Calculated properties

RPBE//r²SCAN+rVV10 gives the etch step *TaOF + *F → TaOF2(g) (the Ta is an adatom, and takes F from the terrace) on Ta(110) with 0.8 F/nm² on the terrace (lateral cell area of 1.23 nm²) (remark: not checked against measurements; a higher saddle may lie on the way; its electronic state is in doubt; the open-shell product is less sure) an overall activation barrier including product desorption (maximum energy increase from any state to a subsequent one) of 3.34 eV. r²SCAN+rVV10 predicts that the reaction O-H* + TaCl5 → O-TaCl4* + HCl (first ligand exchange) on hydroxylated (0001) surface of α-Al2O3 with a bridging OH density of 15.3 nm⁻² (1.37 nm² slab cell) (remark: this method missed its lab check on barriers; a lower path may exist; the path ends above the lowest product, and the step's own rise may be far lower) has an effective energy barrier including the desorption step (largest climb from any state to any later state) of 0.94 eV. RPBE//r²SCAN+rVV10 gives the ligand transfer F* + Sn(acac)2 → acac* + SnF(acac), which hands acac to a top Sn atom (originally bonded to 5 O and 1 F) on fluorinated rutile SnO2(110) slab with 9.3 surface F per nm² (lateral cell area of 1.29 nm²) (remark: r2SCAN+rVV10 missed its lab check on barriers; a higher saddle may lie on the way; a lower path may exist; a structure isn't fully relaxed; its electronic state is in doubt; sensitive to the slab's thickness; the saddle may be that of another motion) an overall activation barrier including product desorption (maximum energy increase from any state to a subsequent one) of 4.36 eV. RPBE//r²SCAN+rVV10 predicts that the etch step (*Si)(*SiH)2SiH + Br(g) → (*Si)(*SiH)2Si• + HBr(g) (Br• taking H) on (110)-oriented silicon in which every top surface atom carries one H atom (periodic slab with a lateral area of 1.25 nm²) (remark: r2SCAN+rVV10 missed its lab check on barriers; no saddle was found; semilocal DFT tends to lower or remove radicals' barriers) has an overall Ea (max. rise from any state to a later one, incl. desorption) of 0.04 eV. ωB97M-V//r²SCAN+rVV10 gives the ligand transfer F* + Hhfac → hfac* + HF, which hands hfac to a top Ga atom (originally bonded to 3 F and 2 O) on fluorinated beta-Ga2O3(010), 11.6 F/nm² (lateral cell area of 1.37 nm²) (remark: r2SCAN+rVV10 missed its lab check on barriers; a lower path may exist; a more strongly bound state lies off this path; the surface is metastable, as it has a lower form) an overall activation barrier including product desorption (maximum energy increase from any state to a subsequent one) of 0.86 eV. rev-vdW-DF2 predicts that inward hopping of F at the Al termination of NiAl(100) (starting at the energetically preferred surface site and ending at the preferred site in the first 2.15 Å below the surface, 1.5 F atoms/nm²) (remark: not checked against measurements) has an overall barrier height excluding zero-point energy of 4.44 eV, a ZPE(TS) − ZPE(IS) of -0.01 eV and a pre-exponential factor at 300 °C of 6.1e+11 s⁻¹. r²SCAN+rVV10 on rescaled rev-vdW-DF2 geometries predicts that H migration toward the interior of rhodium at its stepped (211) surface (H coverage 9.9 nm⁻² (7 per cell), least strongly bound atom, lowest-energy adsorption site → lowest-energy subsurface site (depth ≤ 2.15 Å), others stay on the surface) (remark: not checked against measurements; the slab may have a lower magnetic state; the saddle leads to a state with another adatom moved) has an overall barrier height excluding zero-point energy of 0.78 eV. RPBE on rescaled rev-vdW-DF2 geometries predicts that C penetration into Mo(100) (starting at the energetically preferred surface site and ending at the preferred site in the first 2.15 Å below the surface, 1.3 C atoms/nm²) (remark: the same calculation in rev-vdW-DF2 missed its lab check) has an overall barrier height excluding zero-point energy of 3.88 eV. r²SCAN+rVV10 predicts that the ligand transfer F* + Sn(acac)2 → acac* + SnF(acac), which hands acac to a top Mg atom (originally bonded to 5 F) on (110) MgF2 surface (lateral cell area of 1.58 nm²) (remark: this method missed its lab check on barriers; a lower path may exist; a more strongly bound state lies off this path; the saddle may be that of another motion) has an overall activation barrier including product desorption (maximum energy increase from any state to a subsequent one) of 1.28 eV. HSE06-D3(BJ)//r²SCAN+rVV10 gives the reaction O-MoCl4* + iPrOH → O-MoCl3(OiPr)* + HCl (co-reactant's ligand exchange; following O-H* + MoCl5 → O-MoCl4* + HCl; the grafted Mo is bonded to one O of the surface) on α-cristobalite SiO2(101) surface with a single-silanol density of 4.9 nm⁻² (1.63 nm² slab cell) (remark: r2SCAN+rVV10 missed its lab check on barriers; the path ends above the lowest product, and the step's own rise may be far lower) an effective energy barrier including the desorption step (largest climb from any state to any later state) of 1.21 eV. rev-vdW-DF2 predicts that outward H diffusion at the Ni-terminated (100) facet of δ-Ni2Si (axes b < a < c, outward move of the weakest-bound H from an adlayer of 9.6 atoms/nm² (5 per cell), from its most stable site no more than 2.15 Å below the surface to the most stable surface site, other H atoms left on the surface) (remark: not checked against measurements) has an overall barrier height excluding zero-point energy of 0.38 eV, a ZPE(TS) − ZPE(IS) of 0.02 eV and a pre-exponential factor at 300 °C of 7.6e+12 s⁻¹. RPBE on rescaled rev-vdW-DF2 geometries gives fluorine ingress at the Si/Ti-terminated (0001) face of Ti5Si3 (fluorine at 2.1 atoms per nm², moving from its lowest energy minimum at depths up to 2.15 Å to its lowest at depths of 2.15 to 4.3 Å) (remark: not checked against measurements; not fully relaxed) an overall barrier height excluding zero-point energy of 1.51 eV. r²SCAN+rVV10 on rescaled rev-vdW-DF2 geometries predicts that outward diffusion of N at the ferromagnetic Co(0001) surface (N coverage 4.2 atoms/nm² (2 per cell), most weakly bound atom moving from its most stable subsurface site (depth ≤ 2.15 Å) to its most stable surface site, the rest staying adsorbed) (remark: not checked against measurements; a lower route may have been missed) has an overall barrier height excluding zero-point energy of 0.84 eV. r²SCAN+rVV10 gives the ligand transfer F* + HI → I* + HF, which hands I to a top Zn atom (originally bonded to 4 F and 1 O) on fluorinated wurtzite ZnO (10-10) surface with an F coverage of 11.9 nm⁻² (lateral cell area of 1.34 nm²) (remark: this method missed its lab check on barriers; a more strongly bound state lies off this path; the surface is metastable, as it has a lower form) an overall activation barrier including product desorption (maximum energy increase from any state to a subsequent one) of 0.26 eV. RPBE//r²SCAN+rVV10 predicts that the reaction O-H* + Sn(NMe2)4 → O-Sn(NMe2)3* + HNMe2 (first ligand exchange) on hydroxylated monoclinic ZrO2(-111) surface bearing 4.5 bridging OH per nm² (periodic cell with a 1.33 nm² cross section) (remark: r2SCAN+rVV10 missed its lab check on barriers; the path ends above the lowest product, and the step's own rise may be far lower) has an overall Ea (max. rise from any state to a later state, incl. desorption) of 1.24 eV. RPBE//r²SCAN+rVV10 predicts that the etch step *In + *OH + HCl(g) → *In-Cl + H2O(g) (HCl turning OH into H2O, with its Cl going to In; once the site has reacted with 1 HCl) on uncovered amorphous InGaZnO4 surface (lateral cell area of 1.16 nm²) (remark: not checked against measurements; a higher saddle may lie on the way; one patch of a glass that a learned potential made; other bonds change too; the path doesn't form the gaseous product; the reference surface relaxed to a lower form) has an overall activation barrier including product desorption (maximum energy increase from any state to a subsequent one) of 0.84 eV.